MoWN4 (No. 187) was studied in r2SCAN meta-GGA, where its net magnetization equals 0.00 μB per atom. YBiIn2O6 (Pbcm) was studied in r2SCAN+rVV10, where its net magnetization equals 0.00 μB per atom. Within r2SCAN meta-GGA, VMgSe2 (No. 166) is found to have a net magnetization of 0.00 μB per atom. TaSnAlO6 (No. 60) was studied in r2SCAN+rVV10, where its net magnetization equals 0.00 μB per atom.